[RPBE on r²SCAN+rVV10 geometries] single Mg adatom on a free-standing pristine 1H-WSe2 monolayer (remark: the same calculation in r2SCAN+rVV10 missed its lab check): E_bind at the most favourable binding site, free-atom reference, positive when bound = -0.05 eV, energy at the top of the pass-through barrier, relative to the atom far from the sheet = 4.46 eV
[r²SCAN+rVV10] Co(0001) at a terrace loading of 1.2 Br/nm², etch step *Co + *Br → CoBr(g) (the Co is an adatom, and takes Br from the terrace), cell area 0.84 nm² (remark: not checked against measurements; the open-shell product is less sure): reaction energy to the separated products = 4.00 eV
[DFT-PBEsol] titanium silicide (TiSi) in #62, Ti lattice sites left vacant at random, 6% of Ti sites, equivalent to 3.1 per 100 total lattice sites: minimum Ti–Ti nearest-neighbor distance = 3.09 Å, shortest Ti–Si distance = 2.50 Å, minimum Si–Si nearest-neighbor distance = 2.34 Å
[DFT-r2SCAN] Mn diffusion along the Σ9 (221)[1-10] symmetric tilt grain boundary in fcc Cu (remark: this method missed its lab check): energy of substitutional Mn relative to the lowest-energy Mn configuration there = 0.00 eV, relative energy of the substitutional Mn–vacancy pair on Cu sites, referenced to the most stable Mn state there = 0.25 eV, Mn interstitial(cy) energy relative to the Mn ground-state configuration there = 0.89 eV
[DFT-HSE06] indium on the aluminum site near the interface of a-Al2O3 on a-InGaZn4O7, a-Al2O3 side, 0.9 Å from interface 1, site with 4 O nearest neighbors (remark: one site in one model): M_tot (spin) for charge state +1 = 1 μB, d(In–O), shortest bond of the In atom, q = +1 = 2.009 Å, IAO charge of the In atom, charge state +1 = 1.26 e, maximum Hirshfeld spin moment on a single atom (O), charge state +1 = 0.88 μB
[r²SCAN with semicore states] a-GaZnO (Ga:Zn = 1:5), Zn atom (bonded to 4 O at 1.94 to 2.06 Å), melt-quench model no. 2, without defects (remark: such values missed their lab check; a learned potential made the glass): C_Q (e²qQ/h) of ⁶⁷Zn = 30.4 MHz
[r²SCAN+rVV10] parallel-plate capacitor of wurtzite-type Al0.67Sc0.33N(0001) with both Ir(111) plates grounded, thickness 8 cation layers, zigzag-chain ordering of the minority cation, fcc-Ir strained to the film's in-plane lattice, single domain, abrupt interfaces, P pointing from the first layer to the last (remark: not checked against measurements): LDOS at EF (cation plane 7) = 0.0097 per eV per cation, LDOS at EF (cation plane 8) = 0.034 per eV per cation
[PBE0-D3(BJ)] gas-phase reaction NiBr2 + SiH4 → NiHBr + SiH3Br (remark: not checked against measurements; the saddle lies below the separated products; oxidative addition wasn't searched): one-step activation enthalpy at 298 K relative to the separated reactants = 49.6 kJ mol⁻¹, single-step activation entropy from isolated reactants at T = 298 K, p = 1 bar = -109 J/(mol K)
[ωB97M-V//ωB97X-D3(BJ)] gas-phase ligand exchange WH2Cp2 + AlCl3 → WHCp2Cl + AlHCl2 (remark: not checked against measurements): enthalpy of reaction at 298 K = 78.3 kJ mol⁻¹, Gibbs free energy of reaction at 100 °C and 1 bar = 75.1 kJ mol⁻¹, Gibbs free energy of reaction at 200 °C and 1 bar = 74.2 kJ mol⁻¹, Gibbs free energy of reaction at 300 °C and 1 bar = 73.4 kJ mol⁻¹, Gibbs free energy of reaction at 400 °C and 1 bar = 72.5 kJ mol⁻¹
[harmonic transition-state theory on r²SCAN+rVV10//rev-vdW-DF2] CCHC* → CHC* + C* on the Si/Ti-terminated C54-TiSi2(131) surface (a < b < c) (remark: the same calculation in rev-vdW-DF2 missed its lab check on barriers; the barrier may be too low, as DFT didn't follow the whole path): log10 of the forward rate constant in s⁻¹ at 200 °C = -2.1, log10 of the forward rate constant in s⁻¹ at 300 °C = 0.6, log10 of the forward rate constant in s⁻¹ at 400 °C = 2.6
[ωB97X-D3(BJ)] gaseous GeH2(NMe2)⁺, singlet, cation of: (dimethylamido)dihydridogermanium: zero point energy (ZPE) = 2.707 eV
[LAK on r²SCAN geometries] InGaZnO4 in a low-density amorphous state at 4.75 g/cm³, O atom (bonded to 2 In and 1 Ga; to 3 In and 1 Ga without the defect; 2.63 Å from the defect) at an O vacancy holding two H (charge 0; as two H on metals; the missing O was bonded to 2 In, 1 Ga and 1 Zn; nearest metals In at 2.0 Å, Ga at 2.3 Å, In at 2.5 Å, Zn at 2.5 Å and Zn at 3.4 Å) (remark: such values missed their lab check; a learned potential made the glass): ¹⁷O C_Q = 4.88 MHz
[r²SCAN-D4/SMD//B3LYP-D4] solution-phase reaction HCl + Zn(OH)(OSn(OH)3)(H2O)2 → Sn(OH)4 + ZnCl(OH)(H2O)2 (H2O solvent), 1 molar in pure water, molecules treated as undissociated, explicit solvent omitted (remark: checked against only a few measurements): ΔG_rxn at 25 °C = -101.2 kJ mol⁻¹
[ωB97X-D3(BJ)] encounter complex in the gas-phase protolytic reaction of TaI5 with N2H4 yielding Ta(NH2NH)I4 and HI, spin singlet: hydrogen–iodine distance for the bond that the reaction forms = 2.90 Å, H-I Mayer bond order (bond formed by the reaction) = 0.00
[B2GP-PLYP-D3(BJ)//ωB97X-D3(BJ)] gas-phase dissociative attachment (e + Nb(SH) → SH + Nb⁻) (remark: not checked against measurements; an atom's spin-orbit lowering may be too small): thermodynamic threshold energy at 0 K = 2.96 eV
[rev-vdW-DF2 with HSE06 band edges] zincblende InP, tungsten dopant on an indium site, μi = μi(pure element) for every species (remark: not checked against measurements): formation energy for EF in the middle of the band gap = 2.25 eV, favoured charge state with the Fermi energy at the middle of the band gap = 1 e